Computed values

With LAK, we obtain for CuVI$_2$F (P2/m) a maximum site-projected spin moment of 2.663 μB.

Calculations on Li2CaVF8 (I-4) with DFT (r2SCAN) yield a maximum site-projected spin moment of 1.030 μB.

Calculations on Cr$_4$Co$_3$CuO$_{12}$ (R3) with PBE+U yield a maximum site-projected spin moment of 2.850 μB.

Calculations on WMnSb$_2$ (P$\bar{3}$m1) (at a pressure of 4.5 GPa) with DFT (PBE) yield a maximum site-projected spin moment of 2.807 μB.

Calculations on VZn$_4$InO$_7$ (P6$_3$/mmc) with PBE+U yield a maximum site-projected spin moment of 1.890 μB.

Calculations on Mg15V11InPb2 (Cm) with DFT (PBE) yield a maximum site-projected spin moment of 2.170 μB.

Calculations on CaFe$_2$O$_4$ (calcium ferrite) (I4$_1$/amd) with MS2 yield a maximum site-projected spin moment of 1.039 μB. In the lab, CaFe2O4 (Pnma) shows an ordered moment of 4 μB (for Fe, 4.2 K).

Calculations on MnS (manganese monosulfide) (Cmc2$_1$) with DFT (PBEsol) yield a maximum site-projected spin moment of 3.878 μB. Measurements on MnS (α, Fm-3m) find an ordered moment of 5 μB (for Mn, low temperature, neutron diffraction).